| formula | functional | remark | segregation energy from the energetically most favorable site in bulk molybdenum (negative if exothermic) [eV] |
|---|---|---|---|
| W diffusion along the bcc Mo Σ5[001](210) STGB | DFT (r2SCAN) | this method missed its lab check; may depend on the cell's width | -0.01 |